First-principles data

RPBE predicts that Ba₃GeTe₄ (Pm-3m, #221) has a heat of formation of -1.37 eV per atom.